orthorhombic Al6Fe2Cr3 (Immm, No. 71) by GGA-PBEsol => mean distance from Cr to its 8 nearest neighbours 2.539 Å